HSE gives the TiSnO4 (100) surface in I-4m2, no. 119 (7.8 Å thick) an EA of 4.06 eV.
TPSS predicts that an ultrathin sheet of GaS (with +1.2% equibiaxial strain applied in the sheet plane) has an EA of 4.04 eV.
TPSS gives the SiSn (0001) surface in P63/mmc, no. 194 (H-terminated 20.7 Å slab) an EA of 4.10 eV.
GGA-PBE predicts that the Y2ScInN4 (010) surface in Cm, no. 8 (6.8 Å thick) has an EA of 3.05 eV.
HSE06@PBE predicts that a (001)-oriented slab of CsI (approximately 12 Å thick, with Rb on the outermost Cs sites) has an EA of 1.68 eV.
PBE+D3(BJ)+U gives the ZnO (110) surface in F-43m, no. 216 (4.9 Å thick) an EA of 4.28 eV. When ZnO (P63mc) is measured, the electron affinity is 4.17 eV (conduction band minimum relative to vacuum).
PBE0@PBE gives the α-HAlO2 (010) surface (5.7 Å thick) an EA of 2.02 eV.
GGA-PBE predicts that the rutile GeO2 (101) surface (9.7 Å thick) has an EA of 5.56 eV.
PBE+D3(BJ) gives a sheet of GeP in C2/m (1 layer) an EA of 3.96 eV.
r²SCAN predicts that the ilmenite NaSbO3 (11-20) surface (5.3 Å thick) (remark: doubtful: the cells may differ in a second way, such as a distortion that only some of them made, so their differences needn't come from the stated change) has an EA of 4.17 eV.
r²SCAN predicts that the AgCuS (010) surface in Cmcm, no. 63 (13.4 Å thick) has an EA of 4.39 eV.
GGA-PBE predicts that the GaAlAsSb (11-20) surface in R3m, no. 160 (8.4 Å thick) has an EA of 4.02 eV.
r²SCAN+rVV10 predicts that the thortveitite-type Y2Si2O7 (110) surface (10.7 Å thick) has an EA of 1.71 eV.
PBEsol+D3(BJ) predicts that the wurtzite CdTe (11-20) surface (7.0 Å thick) has an EA of 3.40 eV. As measured, CdTe (F-43m) has an electron affinity of 4.28 eV (p-type).
GGA-PBE gives the rutile-type SiO2 (100) surface (8.4 Å thick) an EA of 3.93 eV. In experiments on SiO2 (amorphous), the electron affinity is 0.9 eV (300 K, approximate).
GGA-PBEsol predicts that the SiGe (10-10) surface in R-3m, no. 166 (H-terminated 4.6 Å slab) has an EA of 3.09 eV.